Computed values

crystal & symmetry & case & experimental value & method & remark & result \\
\hline
Ag2CuAl & I-4m2 & (100) surface, 3.8 Å film & - & GGA-PBE & doubtful: it includes the strain energy of another functional's geometry & γ$_{surf}$ 0.95 J/m2 \\
Ru & Fm-3m & (111) slab, 13.0 Å film & Ru (hcp, P63/mmc): work function = 4.71 eV (298 K) & GGA-PBE & - & work function φ 4.81 eV \\
ScVGe2 & Pmn21 & (100) surface, 5.6 Å film & - & GGA-PBE & - & γ$_{surf}$ 1.17 J/m2 \\
N$_2$ScY & - & slab model of the (11-20) surface, about 8 Å thick & - & HSE06 & - & computed bandgap 1.90 eV \\